$\mathrm{Sn_{As}}$ in indium arsenide (300 K, defect conc. 1E20/cm3, q = +1, 2 unpaired e⁻, relaxation-time approx., excl. free-carrier scattering) was studied in PBEsol (partly with r²SCAN force constants) + T-matrix and Boltzmann transport (remark: the same calculation in r2SCAN missed its lab check on dopants that give free carriers; the defect's scattering is probably a little low; leaves out scattering by the defect's spin or reorientation; rough, as its electronic state depends on the k-points; the host's gap nearly or wholly closes in this functional), where its frequency at which the cumulative κ$_{L}$ reaches 50% of its total equals 0.79 THz and its phonon mean free path (MFP) at which cumulative κ reaches 50% of the total equals 320 nm.

Within HSE06 (partly with r²SCAN force constants) + T-matrix and Boltzmann transport, $\mathrm{Au_{In}}$ in bixbyite indium oxide (#206) (RTA solution at 300 K, 1×10²⁰ uncharged defects per cm³ on S$_{6}$ indium positions) (remark: the same calculation in r2SCAN missed its lab check) is found to have a frequency at which the cumulative κ$_{L}$ reaches 50% of its total of 1.4 THz and a phonon mean free path (MFP) at which cumulative κ reaches 50% of the total of 110 nm.

Within PBEsol (partly with r²SCAN force constants) + T-matrix and Boltzmann transport, $\mathrm{Si_{i}}$ in alpha-alumina (defects of charge +2 at 1×10²⁰ cm⁻³, 300 K, single-mode relaxation time approximation, no scattering by free electrons or holes) (remark: the same calculation in r2SCAN missed its lab check on dopants that give free carriers; the defect's scattering is probably a little low) is found to have a frequency at which the cumulative κ$_{L}$ reaches 50% of its total of 3.5 THz and a phonon mean free path (MFP) at which cumulative κ reaches 50% of the total of 60 nm.

W on C's site in 4H-SiC (P63mc) (4H polytype, hexagonal (h) C site, charge +3, 1 unpaired electron, W relaxed off the site, like an interstitial beside a vacancy, no free-carrier scattering, 1e20 defects/cm³, 300 K, relaxation-time approximation) was studied in HSE06 (partly with r²SCAN force constants) + T-matrix and Boltzmann transport (remark: the same calculation in r2SCAN missed its lab check on dopants that give free carriers; the defect's scattering is probably a little low; leaves out scattering by the defect's spin or reorientation; from a small supercell, whose images affect the defect strongly), where its frequency at which the cumulative κ$_{L}$ reaches 50% of its total equals 2.1 THz and its phonon mean free path (MFP) at which cumulative κ reaches 50% of the total equals 650 nm.

Within HSE06 (partly with r²SCAN force constants) + T-matrix and Boltzmann transport, $\mathrm{Sb_{Zn}}$ in zinc oxide (q = +2, S = 1/2, n$_{def}$ = 1 × 10²⁰ cm⁻³, T = 300 K, RTA solution, no scattering by free electrons or holes) (remark: the same calculation in r2SCAN missed its lab check on dopants that give free carriers; the defect's scattering is probably a little low; leaves out scattering by the defect's spin or reorientation) is found to have a frequency at which the cumulative κ$_{L}$ reaches 50% of its total of 2.8 THz and a phonon mean free path (MFP) at which cumulative κ reaches 50% of the total of 25 nm.

$\mathrm{Cr_{Ge}}$ in zinc-blende GeSi (RTA at 300 K, ordered configuration, 1×10²⁰ cm⁻³ defects in the -1 charge state with 3 unpaired electrons each, without scattering by free carriers) was studied in r²SCAN + T-matrix and Boltzmann transport (remark: this method missed its lab check on dopants that give free carriers; leaves out scattering by the defect's spin or reorientation; rough, as its electronic state depends on the k-points; the real, disordered material conducts heat much less well), where its frequency at which the cumulative κ$_{L}$ reaches 50% of its total equals 3.3 THz and its phonon mean free path (MFP) at which cumulative κ reaches 50% of the total equals 50 nm.

$\mathrm{La_{Ga}}$ in gallium nitride (q = +1, S = 1/2, n$_{def}$ = 1 × 10²⁰ cm⁻³, T = 300 K, RTA solution, no scattering by free electrons or holes) was studied in r²SCAN + T-matrix and Boltzmann transport (remark: this method missed its lab check on dopants that give free carriers; the defect's scattering is probably a little low; leaves out scattering by the defect's spin or reorientation; rough, as its electronic state depends on the k-points; sensitive to a small gap between the defect's levels), where its frequency at which the cumulative κ$_{L}$ reaches 50% of its total equals 4.1 THz and its phonon mean free path (MFP) at which cumulative κ reaches 50% of the total equals 110 nm.

$\mathrm{Ce_{In}}$ in indium gallium zinc oxide (#160) (ordered model, q = +1, n$_{def}$ = 1×10²⁰ cm⁻³, T = 300 K, BTE-RTA without phonon-carrier scattering) was studied in PBEsol (partly with r²SCAN force constants) + T-matrix and Boltzmann transport (remark: the same calculation in r2SCAN missed its lab check on dopants that give free carriers; the defect's scattering is probably a little low; the real, disordered material conducts heat much less well), where its frequency at which the cumulative κ$_{L}$ reaches 50% of its total equals 1.6 THz and its phonon mean free path (MFP) at which cumulative κ reaches 50% of the total equals 190 nm.

As on O's site in monoclinic ZrO2 (P21/c) (threefold O site, charge +5, As relaxed off the site, like an interstitial beside a vacancy, no free-carrier scattering, 1e20 defects/cm³, 300 K, relaxation-time approximation) was studied in r²SCAN + T-matrix and Boltzmann transport (remark: this method missed its lab check on dopants that give free carriers; the defect's scattering is probably a little low; the host's anharmonic force constants fit less well than usual), where its frequency at which the cumulative κ$_{L}$ reaches 50% of its total equals 2.8 THz and its phonon mean free path (MFP) at which cumulative κ reaches 50% of the total equals 14 nm.